Relaxed structures from a DFT study of interstitial Ag in MgZn3Se4 (P-43m)

They can include metastable forms and reference structures, such as a clean host or a free molecule. Learned potentials proposed many of the starting structures, and made any amorphous part.

A periodic cell (AgMg6Se24Zn18, charge +1), relaxed in r2SCAN with forces of up to 0.13 eV/Å left:
49
Lattice="-5.7376 -5.7376 5.7376 -5.7376 5.7376 5.7376 -5.7376 0 -11.4751" pbc="T T T"
Se -7.22 1.454 -7.208
Zn -8.609 -2.819 -5.742
Mg -5.738 0.005 -5.738
Zn -8.601 2.825 -5.742
Se -7.191 -1.473 -4.277
Se -9.988 1.454 -4.277
Se -10.085 -4.206 -4.21
Zn -11.379 2.958 -2.967
Zn -8.579 -0.01 -2.882
Zn -2.869 -0.02 -2.868
Zn -11.572 -2.767 -2.774
Zn -5.618 2.759 -2.771
Se -7.19 -4.253 -1.474
Se -9.977 -1.465 -1.47
Se -4.269 -1.467 -1.469
Se -12.871 1.525 -1.531
Se -7.207 1.456 -1.463
Se -9.993 4.282 -1.463
Zn -8.589 -2.874 0.003
Ag -14.343 -0.006 0.008
Mg -11.384 0.019 0.008
Mg -5.737 -0.014 -0.002
Mg -0.089 0.021 -0.013
Zn -8.598 2.866 -0.006
Se -7.213 4.28 1.446
Se -9.98 -4.29 1.451
Se -12.852 -1.529 1.523
Se -7.206 -1.468 1.464
Se -1.49 -1.472 1.463
Se -9.98 1.489 1.484
Se -4.263 1.456 1.456
Zn -5.849 2.758 2.769
Zn -5.75 -2.864 2.865
Zn -14.323 0.008 2.918
Zn -8.604 -0.019 2.86
Zn -2.887 -0.012 2.867
Zn -11.462 2.873 2.867
Se -7.232 -4.25 4.247
Se -4.354 4.214 4.209
Se -9.996 -1.454 4.288
Se -4.281 -1.469 4.265
Se -7.231 1.448 4.28
Zn -8.611 -2.871 5.739
Mg -11.476 0.012 5.735
Mg -5.734 0.006 5.729
Zn -8.623 2.863 5.727
Se -7.219 -1.45 7.192
Se -10.023 1.486 7.205
Zn -8.631 0.007 8.551

A periodic cell (AgMg6Se24Zn18, charge -1), relaxed in r2SCAN:
49
Lattice="-5.7376 -5.7376 5.7376 -5.7376 5.7376 5.7376 -5.7376 0 -11.4751" pbc="T T T"
Se -7.432 1.271 -6.974
Mg -11.353 -0.08 -5.718
Mg -5.69 -0.036 -5.696
Zn -8.638 2.978 -5.677
Zn -9.146 -2.199 -5.215
Se -9.606 -4.627 -4.552
Se -12.88 4.258 -4.29
Se -9.971 1.535 -4.223
Se -7.043 -1.441 -4.134
Zn -10.749 -1.74 -3.574
Ag -11.382 -4.226 -2.896
Zn -8.509 0.045 -2.831
Zn -2.797 -0.029 -2.847
Zn -14.309 0.142 -2.793
Zn -11.481 2.823 -2.81
Se -4.183 -1.486 -1.434
Se -7.111 1.533 -1.437
Se -12.982 1.596 -1.404
Se -9.951 4.245 -1.434
Se -9.916 -1.334 -1.307
Zn -8.546 -2.889 -0.012
Mg -5.691 -0.014 -0.017
Mg -11.517 0.124 -0.012
Zn -8.556 2.872 0.04
Se -7.178 -1.463 1.441
Se -4.218 1.468 1.41
Se -9.903 -4.311 1.46
Se -12.777 -1.544 1.455
Se -9.949 1.474 1.496
Se -7.139 4.259 1.488
Zn -5.743 -2.902 2.803
Zn -2.864 -0.039 2.789
Zn -5.679 2.815 2.849
Zn -11.345 -2.918 2.855
Zn -14.191 -0.166 2.891
Zn -8.526 0.019 2.867
Zn -11.38 2.83 2.932
Se -4.297 -1.466 4.079
Se -9.945 -1.455 4.232
Se -7.158 -4.268 4.278
Se -12.899 1.43 4.276
Se -7.115 1.445 4.282
Zn -8.568 -2.841 5.718
Mg -11.42 -0.031 5.732
Zn -8.523 2.831 5.746
Mg -5.682 5.662 5.67
Se -7.358 -1.341 7.198
Se -10 1.477 7.168
Se -9.966 -1.498 9.928

A periodic cell (AgMg6Se24Zn18, charge -3), relaxed in r2SCAN with forces of up to 0.11 eV/Å left:
49
Lattice="-5.7376 -5.7376 5.7376 -5.7376 5.7376 5.7376 -5.7376 0 -11.4751" pbc="T T T"
Se -7.453 1.274 -7.223
Mg -5.633 0.125 -5.852
Zn -8.538 2.934 -5.841
Mg -11.472 5.661 -5.735
Mg -11.396 -0.109 -5.593
Zn -9.306 -2.353 -4.882
Se -7.041 -1.359 -4.267
Se -9.895 1.554 -4.337
Se -13.05 -1.397 -4.151
Se -12.945 4.255 -4.247
Zn -10.693 -1.826 -3.066
Zn -8.364 0.211 -2.927
Zn -11.389 2.812 -2.894
Ag -10.868 -4.389 -2.775
Zn -5.689 -2.781 -2.822
Zn -2.835 -0.004 -2.818
Zn -14.359 0.119 -2.81
Se -12.914 1.595 -1.547
Se -6.974 1.629 -1.46
Se -9.894 4.214 -1.484
Se -4.22 -1.441 -1.388
Se -9.61 -0.813 -1.109
Zn -9.474 -3.343 -0.992
Mg -5.814 -0.059 0.046
Mg -11.543 0.246 0.036
Zn -8.549 2.822 0.021
Se -15.11 0.922 0.845
Se -9.836 -4.294 1.445
Se -12.692 -1.599 1.385
Se -4.295 1.405 1.441
Se -7.252 -1.502 1.481
Se -7.169 4.26 1.508
Se -9.943 1.553 1.591
Zn -11.185 -2.867 2.828
Zn -14.122 -0.126 2.826
Zn -5.839 -2.809 2.881
Zn -3.037 -0.145 2.889
Zn -8.473 0.003 2.889
Zn -5.719 2.785 2.86
Se -12.846 1.456 4.217
Se -4.304 4.226 4.18
Se -4.34 -1.574 4.303
Se -9.904 -1.418 4.336
Se -7.197 -4.278 4.354
Se -7.131 1.445 4.367
Mg -11.465 0.012 5.75
Zn -8.576 -2.863 5.839
Zn -8.58 2.841 5.778
Se -10.068 1.516 7.228

A periodic cell (AgMg6Se24Zn18, charge -2, net moment 1 μB), relaxed in r2SCAN:
49
Lattice="-5.7376 -5.7376 5.7376 -5.7376 5.7376 5.7376 -5.7376 0 -11.4751" pbc="T T T"
Se -7.277 1.365 -7.217
Mg -5.711 -0.015 -5.759
Zn -8.532 2.914 -5.807
Mg -11.424 5.669 -5.773
Mg -11.411 -0.061 -5.719
Zn -9.371 -2.361 -4.925
Se -9.893 1.498 -4.333
Se -12.885 4.258 -4.283
Se -7.134 -1.427 -4.195
Zn -10.923 -1.688 -3.304
Zn -11.385 2.794 -2.917
Zn -5.672 -2.799 -2.813
Zn -2.779 -0.013 -2.812
Zn -14.374 0.184 -2.784
Zn -8.419 0.15 -2.843
Ag -10.719 -4.242 -2.675
Se -12.918 1.628 -1.528
Se -9.927 4.209 -1.463
Se -4.201 -1.438 -1.404
Se -7.037 1.562 -1.401
Se -9.861 -0.998 -1.216
Zn -9.226 -3.318 -0.69
Zn -8.56 2.847 0.04
Mg -5.76 -0.067 0.079
Mg -11.623 0.237 0.082
Se -15.099 0.928 0.928
Se -12.73 -1.624 1.438
Se -7.286 -1.517 1.429
Se -9.915 -4.361 1.481
Se -4.234 1.417 1.455
Se -7.147 4.262 1.496
Se -9.966 1.536 1.557
Zn -5.809 -2.766 2.839
Zn -5.685 2.81 2.843
Zn -11.268 -2.914 2.875
Zn -14.121 -0.185 2.885
Zn -2.879 -0.089 2.874
Zn -8.501 -0.003 2.854
Se -4.274 -1.509 4.236
Se -12.83 1.419 4.237
Se -4.249 4.224 4.182
Se -7.15 -4.253 4.325
Se -9.925 -1.447 4.29
Se -7.145 1.472 4.292
Zn -8.579 -2.876 5.78
Mg -11.414 -0.009 5.767
Zn -8.56 2.844 5.764
Se -7.414 -1.269 7.201
Se -10.059 1.547 7.214

A periodic cell (AgMg6Se24Zn18, net moment 1 μB), relaxed in r2SCAN with forces of up to 0.15 eV/Å left:
49
Lattice="-5.7376 -5.7376 5.7376 -5.7376 5.7376 5.7376 -5.7376 0 -11.4751" pbc="T T T"
Zn -8.613 -0.013 -8.597
Se -7.242 1.471 -7.186
Mg -5.735 0.007 -5.756
Zn -8.611 -2.874 -5.738
Mg -11.473 0.009 -5.729
Zn -8.602 2.909 -5.74
Se -7.194 -1.472 -4.289
Se -9.969 1.47 -4.296
Se -10.131 -4.133 -4.171
Zn -11.369 2.981 -2.985
Zn -8.589 -0.012 -2.889
Zn -2.83 -0.036 -2.872
Zn -5.598 2.717 -2.753
Zn -11.59 -2.734 -2.749
Se -12.836 1.584 -1.563
Se -7.187 -4.248 -1.486
Se -4.257 -1.477 -1.482
Se -9.97 4.328 -1.506
Se -9.987 -1.427 -1.433
Se -7.209 1.417 -1.443
Zn -8.627 2.866 -0.053
Zn -8.598 -2.879 -0.006
Ag -14.347 -0.028 0.018
Mg -11.461 0.025 0.022
Mg -5.734 -0.048 -0.001
Se -1.482 -1.439 1.432
Se -4.258 1.421 1.439
Se -7.226 4.253 1.407
Se -9.952 -4.325 1.451
Se -7.216 -1.478 1.472
Se -9.989 1.484 1.466
Se -12.779 -1.594 1.578
Zn -5.862 2.732 2.746
Zn -14.294 0.031 2.815
Zn -5.751 -2.86 2.877
Zn -8.639 -0.037 2.863
Zn -11.461 2.876 2.853
Se -4.42 4.165 4.16
Se -7.219 -4.254 4.264
Se -9.983 -1.485 4.323
Se -4.278 -1.47 4.279
Se -7.251 1.419 4.273
Mg -5.754 -5.704 5.723
Mg -11.476 0.01 5.73
Zn -8.611 2.859 5.731
Zn -8.582 -2.871 5.781
Se -7.246 -1.399 7.231
Se -10.029 1.493 7.209
Zn -8.66 0.035 8.639

A periodic cell (AgMg6Se24Zn18, charge +1), relaxed in r2SCAN with forces of up to 0.14 eV/Å left:
49
Lattice="-5.7376 -5.7376 5.7376 -5.7376 5.7376 5.7376 -5.7376 0 -11.4751" pbc="T T T"
Se -7.218 1.473 -7.214
Zn -8.711 -2.778 -5.83
Zn -8.62 2.873 -5.758
Mg -5.731 0.047 -5.744
Se -10.041 -4.29 -4.283
Se -7.196 -1.434 -4.284
Se -10.005 1.482 -4.274
Se -12.945 4.26 -4.259
Zn -11.518 -2.883 -2.893
Zn -8.595 0.039 -2.884
Zn -2.844 0.013 -2.877
Zn -11.487 2.853 -2.881
Zn -5.657 -2.771 -2.759
Se -9.916 -1.563 -1.568
Se -12.937 1.44 -1.454
Se -7.21 1.483 -1.471
Se -7.195 -4.288 -1.433
Se -4.223 -1.417 -1.41
Se -10.053 4.222 -1.419
Mg -11.329 -0.143 -0.142
Zn -8.593 -2.88 0.036
Mg -5.751 0.031 0.018
Zn -8.592 2.857 0.02
Se -12.923 -1.463 1.448
Ag -12.893 1.427 1.42
Se -10.003 -4.263 1.483
Se -7.207 -1.46 1.464
Se -10.023 1.444 1.466
Se -4.266 1.48 1.467
Se -7.21 4.262 1.476
Zn -2.862 0.014 2.842
Zn -11.46 -2.865 2.887
Zn -5.757 -2.886 2.853
Zn -8.613 -0.03 2.888
Zn -5.742 2.853 2.866
Zn -14.432 -0.096 2.956
Se -4.324 -1.413 4.223
Se -7.203 -4.263 4.27
Se -10.006 -1.475 4.283
Se -7.224 1.47 4.254
Se -4.284 4.259 4.264
Zn -8.602 -2.876 5.737
Mg -5.763 0.032 5.746
Mg -5.761 5.708 5.712
Mg -11.448 -0.024 5.768
Zn -8.59 2.841 5.758
Se -7.209 -1.461 7.198
Se -10 1.468 7.224
Zn -8.625 -0.03 8.608

A periodic cell (AgMg6Se24Zn18, charge -1), relaxed in r2SCAN:
49
Lattice="-5.7376 -5.7376 5.7376 -5.7376 5.7376 5.7376 -5.7376 0 -11.4751" pbc="T T T"
Zn -8.559 -0.07 -8.556
Se -9.989 -1.455 -7.134
Se -7.193 1.419 -7.138
Zn -8.536 -2.947 -5.777
Mg -11.418 -5.704 -5.658
Mg -5.721 -0.063 -5.705
Mg -11.491 -0.038 -5.67
Zn -8.501 2.794 -5.552
Se -7.211 -1.514 -4.255
Se -12.901 4.265 -4.264
Se -9.935 -4.263 -4.199
Se -12.814 -1.619 -4.249
Se -10.011 1.418 -4.203
Zn -2.87 -0.022 -2.904
Zn -11.417 -2.946 -2.775
Zn -8.62 -0.081 -2.849
Zn -11.543 2.791 -2.813
Zn -5.724 2.784 -2.807
Se -13.043 1.38 -1.571
Se -4.292 -1.462 -1.522
Se -7.238 1.403 -1.451
Se -10.05 4.241 -1.506
Se -10.004 -1.493 -1.401
Se -15.447 -1.326 -1.132
Mg -11.588 0.001 -0.056
Zn -8.708 2.808 -0.055
Zn -8.587 -2.908 0.019
Mg -5.754 -0.055 0.001
Se -4.199 1.316 1.426
Se -10.095 1.426 1.436
Se -7.379 4.226 1.369
Se -10.014 -4.289 1.467
Se -7.245 -1.466 1.485
Se -12.859 -1.495 1.58
Zn -4.953 3.673 1.727
Zn -8.753 -0.091 2.791
Zn -5.77 -2.778 2.946
Zn -14.307 -0.035 2.909
Zn -11.503 2.822 2.887
Ag -5.667 2.692 4.049
Se -7.148 -4.349 4.23
Se -10.006 -1.574 4.273
Se -12.913 1.424 4.321
Se -7.546 1.177 4.498
Zn -8.504 -2.955 5.727
Mg -11.397 -0.016 5.84
Zn -8.653 2.968 5.754
Se -10.09 1.7 7.207
Zn -9.099 -0.417 8.028

A periodic cell (AgMg6Se24Zn18, charge +1), relaxed in r2SCAN:
49
Lattice="-5.7376 -5.7376 5.7376 -5.7376 5.7376 5.7376 -5.7376 0 -11.4751" pbc="T T T"
Zn -8.564 -0.024 -8.597
Se -9.983 -1.457 -7.196
Se -7.19 1.474 -7.214
Mg -5.747 -0.031 -5.769
Zn -8.597 2.857 -5.757
Zn -8.592 -2.872 -5.737
Mg -11.429 0.032 -5.735
Mg -11.428 5.706 -5.701
Se -9.988 -4.257 -4.263
Se -7.189 -1.477 -4.274
Se -9.968 1.484 -4.257
Se -12.915 4.26 -4.256
Se -12.873 -1.416 -4.217
Zn -2.759 -0.102 -2.961
Zn -8.593 -0.027 -2.895
Zn -11.45 2.861 -2.861
Zn -11.436 -2.881 -2.844
Zn -14.334 0.016 -2.838
Se -7.191 -4.265 -1.476
Se -15.724 -1.472 -1.476
Se -9.982 -1.46 -1.461
Se -7.187 1.44 -1.461
Se -12.928 1.485 -1.466
Se -9.977 4.264 -1.475
Se -4.269 -1.48 -1.447
Ag -4.287 1.406 -1.412
Zn -8.6 -2.878 -0.033
Mg -11.446 0.027 -0.017
Zn -8.604 2.864 -0.016
Mg -5.861 -0.14 0.148
Se -9.999 -4.293 1.427
Se -12.963 -1.423 1.422
Se -7.142 4.222 1.424
Se -4.256 1.443 1.476
Se -9.984 1.481 1.467
Se -7.284 -1.551 1.571
Zn -11.538 -2.783 2.768
Zn -11.474 2.861 2.848
Zn -5.681 -2.866 2.897
Zn -14.343 0.011 2.875
Zn -8.601 0.053 2.891
Zn -5.707 2.861 2.892
Se -7.142 -4.287 4.29
Se -9.996 -1.43 4.281
Se -7.182 1.485 4.282
Zn -8.475 -2.771 5.831
Mg -11.459 0.045 5.75
Zn -8.568 2.869 5.767
Se -9.981 1.479 7.224

A periodic cell (AgMg6Se24Zn18, charge +1), relaxed in r2SCAN with forces of up to 0.24 eV/Å left:
49
Lattice="-5.7376 -5.7376 5.7376 -5.7376 5.7376 5.7376 -5.7376 0 -11.4751" pbc="T T T"
Se -7.196 1.484 -7.251
Se -9.986 -1.421 -7.211
Zn -8.566 -2.83 -5.798
Mg -5.752 0.025 -5.767
Zn -8.627 2.853 -5.811
Se -10.038 -4.193 -4.369
Se -7.189 -1.456 -4.291
Se -9.991 1.48 -4.305
Zn -11.481 -2.847 -2.898
Zn -5.726 -2.823 -2.881
Zn -14.308 -0.005 -2.861
Zn -8.621 -0.015 -2.921
Zn -2.867 0.013 -2.862
Zn -11.495 2.846 -2.949
Zn -5.684 2.811 -2.926
Se -7.181 -4.247 -1.472
Se -9.99 -1.476 -1.501
Se -4.259 -1.455 -1.476
Se -7.219 1.441 -1.485
Se -12.913 1.48 -1.486
Se -10.053 4.257 -1.509
Mg -11.462 -0.01 -0.051
Zn -8.608 -2.85 -0.007
Mg -5.73 -0.005 0.005
Zn -8.716 2.747 0.073
Se -9.98 -4.286 1.434
Se -12.951 -1.479 1.409
Se -1.44 -1.429 1.436
Se -7.216 -1.458 1.465
Se -10.058 1.416 1.513
Se -4.264 1.466 1.453
Se -7.191 4.286 1.463
Zn -14.435 0.082 2.678
Zn -2.856 0.004 2.842
Zn -5.735 -2.801 2.895
Zn -8.587 -0.006 2.886
Zn -5.715 2.845 2.851
Se -7.211 -4.234 4.237
Se -10.019 -1.449 4.294
Se -7.201 1.485 4.25
Ag -13.012 -1.299 4.383
Mg -5.741 -5.717 5.674
Zn -8.6 -2.881 5.748
Mg -5.737 0.02 5.721
Zn -8.558 2.915 5.708
Mg -11.319 0.166 5.884
Se -7.207 -1.451 7.182
Se -9.905 1.592 7.29
Se -10.008 -1.457 9.967

A periodic cell (AgMg6Se24Zn18, net moment 1 μB), relaxed in r2SCAN with forces of up to 0.17 eV/Å left:
49
Lattice="-5.7376 -5.7376 5.7376 -5.7376 5.7376 5.7376 -5.7376 0 -11.4751" pbc="T T T"
Se -7.182 -1.418 -9.976
Zn -8.618 0.013 -8.591
Se -7.203 1.473 -7.222
Zn -8.613 -2.876 -5.775
Mg -5.724 0.007 -5.773
Zn -8.603 2.857 -5.757
Se -10.011 -4.264 -4.312
Se -7.25 -1.42 -4.325
Se -10.01 1.474 -4.288
Zn -11.468 -2.885 -2.891
Zn -5.828 -2.805 -2.944
Zn -14.267 -0.046 -2.853
Zn -8.635 0.005 -2.881
Zn -2.827 0.036 -2.928
Zn -5.739 2.848 -2.888
Zn -11.466 2.862 -2.881
Se -15.715 -1.457 -1.474
Se -10.012 -1.477 -1.497
Se -4.218 -1.434 -1.543
Se -12.917 1.472 -1.475
Se -7.218 1.458 -1.498
Se -10.002 4.285 -1.517
Zn -8.618 -2.937 -0.101
Mg -5.695 0.022 -0.061
Zn -8.576 2.914 -0.067
Mg -11.463 -0.013 -0.011
Se -6.943 -1.75 1.181
Se -10.001 -4.268 1.43
Se -12.928 -1.496 1.428
Se -10.034 1.564 1.364
Se -7.186 4.279 1.437
Se -4.265 1.461 1.467
Ag -8.308 -0.243 2.629
Zn -14.363 -0.04 2.769
Zn -5.69 2.915 2.833
Zn -5.671 -2.932 2.863
Zn -9.733 1.34 3.986
Se -7.196 -4.263 4.248
Se -12.982 1.413 4.159
Se -10.039 -1.539 4.283
Se -4.27 -1.468 4.253
Se -7.106 1.58 4.318
Zn -8.612 -2.885 5.73
Mg -11.479 0.012 5.724
Mg -5.734 -0.013 5.735
Zn -8.579 2.944 5.825
Se -7.185 -1.498 7.184
Se -9.925 1.409 7.242
Mg -11.472 0.005 11.441

A periodic cell (AgMg6Se24Zn18, charge -1), relaxed in r2SCAN:
49
Lattice="-5.7376 -5.7376 5.7376 -5.7376 5.7376 5.7376 -5.7376 0 -11.4751" pbc="T T T"
Se -7.198 -1.45 -9.997
Se -7.491 1.215 -6.933
Zn -8.551 -2.82 -5.733
Mg -11.346 -0.026 -5.683
Mg -5.682 -0.001 -5.697
Zn -8.653 2.958 -5.685
Mg -11.437 5.715 -5.724
Se -9.884 -4.427 -4.275
Se -6.995 -1.534 -4.201
Se -10.044 1.651 -4.203
Zn -10.136 -1.711 -4.048
Zn -8.618 -0.021 -2.959
Zn -5.694 2.824 -2.878
Zn -2.818 -0.042 -2.84
Zn -11.481 2.965 -2.794
Ag -11.673 -3.13 -2.585
Se -7.189 1.441 -1.504
Se -12.919 1.479 -1.459
Se -4.191 -1.492 -1.413
Se -9.939 4.281 -1.404
Se -9.906 -1.457 -1.291
Mg -11.429 0.034 0.019
Mg -5.728 -0.016 -0.022
Zn -8.556 2.828 0.008
Zn -8.531 -2.904 0.056
Se -4.276 1.467 1.434
Se -9.935 -4.303 1.506
Se -12.846 -1.492 1.462
Se -7.145 -1.485 1.487
Se -9.919 1.437 1.508
Se -7.168 4.24 1.479
Zn -5.729 -2.939 2.841
Zn -2.935 -0.042 2.823
Zn -14.243 -0.085 2.883
Zn -8.532 -0.037 2.895
Zn -11.354 2.81 2.94
Zn -5.705 2.84 2.878
Se -9.991 -1.487 4.241
Se -4.285 -1.538 4.153
Se -7.182 -4.294 4.288
Se -12.889 1.435 4.298
Se -7.129 1.428 4.301
Zn -8.601 -2.862 5.725
Mg -11.435 -0.043 5.741
Zn -8.532 2.827 5.766
Se -7.288 -1.448 7.172
Se -9.988 1.447 7.18
Zn -8.591 0.008 8.591
Se -9.999 -1.454 9.974

A periodic cell (AgMg6Se24Zn18, charge -1), relaxed in r2SCAN:
49
Lattice="-5.7376 -5.7376 5.7376 -5.7376 5.7376 5.7376 -5.7376 0 -11.4751" pbc="T T T"
Zn -8.601 -0.01 -8.599
Se -9.99 -1.454 -7.193
Se -7.195 1.463 -7.224
Zn -8.591 -2.862 -5.755
Mg -5.738 -0.021 -5.766
Zn -8.588 2.85 -5.746
Se -10.044 -4.259 -4.346
Se -7.21 -1.464 -4.274
Se -10.002 1.468 -4.279
Zn -2.807 0.073 -2.958
Zn -11.479 -2.875 -2.905
Zn -8.623 -0.009 -2.888
Zn -5.735 2.786 -2.873
Zn -11.486 2.859 -2.897
Zn -5.748 -2.869 -2.845
Zn -14.257 -0.044 -2.821
Se -7.346 -4.328 -1.584
Se -15.692 -1.462 -1.451
Se -10.035 -1.462 -1.509
Se -4.209 -1.309 -1.55
Se -12.906 1.474 -1.454
Se -7.249 1.455 -1.489
Se -10.031 4.29 -1.547
Zn -8.636 -2.919 -0.107
Zn -8.571 2.964 -0.079
Mg -11.447 0.007 0.011
Mg -5.708 0.05 -0.044
Se -6.946 -1.748 1.19
Se -9.988 1.583 1.309
Se -10.01 -4.272 1.395
Se -12.921 -1.498 1.445
Se -7.141 4.337 1.393
Se -1.486 -1.469 1.461
Se -4.26 1.45 1.498
Ag -8.335 -0.245 2.646
Zn -14.405 -0.027 2.747
Zn -5.675 2.953 2.82
Zn -5.66 -2.917 2.893
Zn -9.779 1.337 4.032
Se -7.173 -4.267 4.249
Se -10.041 -1.629 4.281
Se -7.042 1.587 4.273
Zn -8.629 -2.944 5.721
Mg -5.739 0.012 5.726
Mg -11.41 0.101 5.657
Zn -8.663 2.867 5.742
Mg -5.756 5.708 5.701
Se -7.202 -1.495 7.168
Se -9.924 1.408 7.345

A periodic cell (AgMg6Se24Zn18, net moment 1 μB), relaxed in r2SCAN with forces of up to 0.14 eV/Å left:
49
Lattice="-5.7376 -5.7376 5.7376 -5.7376 5.7376 5.7376 -5.7376 0 -11.4751" pbc="T T T"
Se -7.189 -1.452 -9.987
Se -7.466 1.19 -6.904
Zn -8.521 -2.859 -5.781
Mg -11.414 0.03 -5.756
Mg -5.674 -0.035 -5.675
Zn -8.645 2.905 -5.671
Se -9.842 -4.395 -4.311
Se -7.114 -1.517 -4.197
Se -10.012 1.517 -4.182
Zn -10.197 -1.731 -3.892
Ag -11.834 -3.38 -2.879
Zn -14.327 0.001 -2.855
Zn -2.83 -0.025 -2.847
Zn -8.488 0.072 -2.813
Zn -11.466 2.921 -2.828
Se -15.72 -1.475 -1.471
Se -12.893 1.463 -1.473
Se -4.221 -1.481 -1.442
Se -9.888 -1.444 -1.391
Se -7.111 1.519 -1.439
Se -9.956 4.272 -1.437
Zn -8.516 -2.902 0.022
Mg -17.181 -0.018 0.005
Mg -11.429 0.006 0
Mg -5.693 -0.013 0.016
Zn -8.568 2.869 0.026
Se -9.936 -4.283 1.481
Se -12.866 -1.496 1.462
Se -7.154 -1.479 1.487
Se -9.952 1.454 1.479
Se -4.246 1.472 1.476
Se -7.168 4.266 1.483
Zn -11.389 -2.868 2.853
Zn -5.744 -2.943 2.86
Zn -14.23 -0.07 2.909
Zn -2.93 -0.06 2.872
Zn -8.552 -0.01 2.874
Zn -11.394 2.819 2.918
Zn -5.708 2.864 2.872
Se -4.3 -1.55 4.235
Se -7.192 -4.295 4.296
Se -9.96 -1.464 4.258
Se -12.876 1.435 4.298
Se -7.17 1.477 4.275
Zn -8.593 -2.87 5.728
Mg -11.415 -0.031 5.758
Zn -8.563 2.862 5.764
Se -7.238 -1.414 7.159
Se -9.971 1.457 7.209

A periodic cell (AgMg12Se48Zn36, charge +1), relaxed in r2SCAN:
97
Lattice="5.7376 11.4751 5.7376 5.7376 5.7376 -11.4751 -5.7376 11.4751 -5.7376" pbc="T T T"
Se 1.387 18.756 -15.681
Zn -0.007 14.359 -14.347
Zn 2.877 17.224 -14.264
Se 4.272 12.929 -12.926
Se 1.468 15.745 -12.934
Se 4.278 18.709 -12.93
Se 4.238 24.405 -12.936
Mg -0.003 11.488 -11.476
Mg 5.748 11.472 -11.46
Zn 2.902 14.371 -11.473
Mg 0.014 17.233 -11.473
Mg 5.739 17.22 -11.471
Mg 5.737 22.964 -11.469
Zn 2.873 20.098 -11.449
Se 4.249 10.029 -10.015
Se 1.5 12.948 -10.032
Se 7.202 12.95 -10.007
Se -1.46 15.754 -10.024
Se 4.279 15.761 -9.999
Se 1.476 18.69 -9.998
Se 7.196 18.7 -10.014
Se 4.268 21.503 -10
Se 7.206 24.43 -9.993
Zn 0.12 14.444 -8.704
Zn 0.009 8.628 -8.605
Zn 2.883 11.505 -8.594
Zn 8.576 11.473 -8.607
Zn 5.742 14.355 -8.605
Zn 2.893 17.243 -8.599
Zn 8.579 17.225 -8.613
Zn 0.013 20.084 -8.596
Zn 5.733 20.097 -8.611
Zn 8.606 22.945 -8.604
Zn 2.869 22.967 -8.599
Zn 5.624 8.707 -8.502
Se -1.379 13.018 -7.255
Se 4.246 7.202 -7.181
Se 1.503 10.004 -7.211
Se 7.2 10.018 -7.182
Se 4.282 12.956 -7.198
Se 1.505 15.767 -7.199
Se 7.203 15.754 -7.209
Se 4.281 18.701 -7.2
Se 9.979 18.711 -7.226
Se 1.467 21.494 -7.205
Se 7.197 21.5 -7.209
Se 4.277 24.431 -7.21
Zn 2.865 20.094 -5.753
Mg -0.009 5.745 -5.737
Zn 2.883 8.621 -5.704
Ag -2.863 11.465 -5.72
Mg 0.108 11.485 -5.726
Mg 5.735 11.488 -5.715
Zn -2.868 14.424 -5.736
Zn 2.905 14.361 -5.727
Zn 8.585 14.351 -5.738
Mg 0.001 17.208 -5.747
Mg 5.741 17.224 -5.735
Mg 11.375 17.23 -5.739
Zn 8.584 20.097 -5.744
Se 1.498 7.179 -4.271
Se 7.203 12.953 -4.259
Se 9.98 15.744 -4.254
Se -1.464 15.759 -4.255
Se 4.28 15.765 -4.257
Se 1.471 18.68 -4.288
Se 7.204 18.7 -4.266
Se 4.274 21.487 -4.273
Se -1.366 9.954 -4.19
Se 4.276 10.016 -4.249
Se 1.501 12.975 -4.247
Zn -0.111 19.99 -2.968
Zn 2.898 5.727 -2.863
Zn 2.891 11.494 -2.852
Zn 5.736 14.347 -2.863
Zn 0.014 14.364 -2.859
Zn 2.859 17.216 -2.869
Zn 8.582 17.224 -2.864
Zn 2.873 22.972 -2.935
Zn 0.121 8.492 -2.76
Se 1.464 4.281 -1.48
Se 4.278 7.205 -1.469
Se 1.491 10.021 -1.451
Se 4.277 12.958 -1.452
Se 1.468 15.762 -1.46
Se 7.197 15.756 -1.461
Se 4.277 18.692 -1.481
Se 1.385 21.44 -1.534
Zn 2.871 8.591 -0.007
Mg 5.742 11.482 0.003
Zn 2.865 14.353 -0.001
Zn 8.611 14.354 -0.023
Zn 2.881 20.028 0.005
Se 4.242 10.022 1.45
Se 7.205 12.972 1.462
Se 4.265 15.756 1.466
Zn 5.727 14.358 2.86
